crystal  space group  case  functional  remark  result  lab value
CsKCu2C4  No. 123  (001)-plane biaxial strain: +1.5%  mBEEF  -  calculated lowest direct band-gap energy E_dir 2.316 eV  -
Mg2Ni2Si3  No. 12  -2% [100] uniaxial strain  LDA  -  near-Fermi-level density of states (DOS, window half-width ≈ 0.2 eV) 0.293 states/eV per atom  -
Ir2CoPdSi2  No. 156  -  PET-OMat-S (machine-learned potential)  -  second-order elastic constant C44 72.46 GPa; νH 0.373; polycrystalline longitudinal sound velocity 4.849 km s⁻¹; isotropic aggregate VS 2.180 km s⁻¹; Debye temperature (elastic) 307.9 K  -
TeSO4  No. 15  -  rev-vdW-DF2  -  calculated band-gap energy 2.44 eV  -
Li2SiSeO6  R3  -  PBEsol  -  enthalpy of formation -1.82 eV/atom  -
layered perovskite strontium pyroniobate  No. 36  -3% [100] uniaxial strain  PBEsol  -  calculated band-gap energy 2.85 eV  unstrained Sr2Nb2O7 (layered perovskite, Cmc21): band gap = 3.9 eV
Ba2SnGeO6  No. 123  using the Ba2SnPbO6 cell parameters  PBEsol  -  near-Fermi-level density of states (DOS, window half-width ≈ 0.2 eV) 0.290 states/eV per atom  -
Ca3PbH2  No. 63  -  WC  -  enthalpy of formation -0.65 eV/atom  -
ZnCd3TeSe3  R3m  -  HSE06  -  calculated band-gap energy 1.48 eV  -
ZrGaNi6  No. 123  -  HSE06  -  calculated band-gap energy 0.00 eV  -
YGaN2  No. 164  -  r²SCAN  -  density ρ 6.433 g/cm³; nearest-neighbor distance averaged over all atoms 2.279 Å; a 3.260 Å; unit-cell edge length c 15.71 Å; average distance from the Y site to its 6 nearest neighbors 2.369 Å  -
AuSn2Sb3  No. 9  -  PBEsol  -  enthalpy of formation 0.03 eV/atom  -
hexagonal dilithium peroxide  No. 194  +0.75% [1-100] uniaxial strain  GLLB-SC  doubtful  direction-averaged hole mass mh (harmonic mean) 2.873 m₀  -
Ti3GaN2  P63/mmc  at 10 GPa  optB88-vdW  -  near-Fermi-level density of states (DOS, window half-width ≈ 0.4 eV) 0.472 states/eV per atom  -
Rh8Ga  No. 139  -  PET-OMat-S (machine-learned potential)  -  second-order elastic constant C44 130.4 GPa; νH 0.300; polycrystalline longitudinal sound velocity 5.580 km s⁻¹; isotropic aggregate VS 2.983 km s⁻¹; Debye temperature (elastic) 410.4 K  -
Co2NiIn  P4/mmm  -  r²SCAN  -  density ρ 9.250 g/cm³; nearest-neighbor distance averaged over all atoms 2.538 Å; a 3.589 Å; unit-cell edge length c 4.060 Å; average distance from the In site to its 12 nearest neighbors 2.652 Å  -
Ge2Cd2SeTe3  No. 156  -  r2SCAN+rVV10  -  enthalpy of formation -0.08 eV/atom  -
Mg2Mn2S3Se  No. 8  uniaxial ε_[001] = +3%, ε⊥ = 0  M06-2X  -  max. atomic spin moment ms 4.563 Bohr magnetons  -
YNiAl4Sn2  No. 166  -  PBEsol  -  volume per atom 20.6 Å^3/atom  -
ilmenite-type ZnTiO3  R-3  -  HSE06  -  calculated lowest direct band-gap energy E_dir 4.860 eV; direction-averaged hole mass mh (harmonic mean) 1.347 m₀  band gap = 3.1 eV
potassium hexafluorobismuthate(V) (KBiF6)  No. 148  -  PBEsol+SOC  -  electron effective mass m* 1.09 m₀  -
Os2Rh5Cu  No. 139  -  r²SCAN  doubtful: it includes the strain energy of another functional's geometry  enthalpy of formation 0.21 eV/atom  -
BaSrCrNbO6  F-43m  spins alternating (111) planes  HSE06  -  calculated band-gap energy 3.98 eV  -
NpCu4Al8  No. 139  -  HSE06  -  magnetic moment 0.33 μB/atom  -
Zr2Ta2NbCo  No. 12  uniaxial ε_[001] = +2%, ε⊥ = 0  MS1  -  calculated band-gap energy 0.00 eV  -
chromous bromide (CrBr2)  No. 12  -  GW (G₀W₀@HSE06)  -  calculated band-gap energy 4.26 eV  -
Cd2Zn5S7  No. 160  -  PET-OMat-S (machine-learned potential)  -  Hill shear modulus 27.28 GPa; VRH-averaged elastic modulus E 71.41 GPa; second-order elastic constant C11 97.23 GPa; second-order elastic constant C12 45.33 GPa; second-order elastic constant C13 38.28 GPa; second-order elastic constant C33 123.2 GPa  -
Hf5Co4Ge  P4/mmm  -  PBEsol  doubtful  max. atomic spin moment ms 0.505 Bohr magnetons  -
C14H12O8S4  No. 2  (001)-plane biaxial strain: +2%, cell clamped out of plane  HSE06+D3  -  calculated lowest direct band-gap energy E_dir 1.831 eV  -
C8H16N2O8S2  No. 2  at a pressure of 3 GPa  MVS  -  calculated lowest direct band-gap energy E_dir 3.728 eV  -
SbGaS3  R3m  -  r2SCAN0  -  calculated lowest direct band-gap energy E_dir 2.093 eV  -
LaAu6Si2  P4/mmm  +1.6% biaxial strain in the (001) plane  PBEsol  doubtful  strain energy 1.326 meV atom⁻¹  -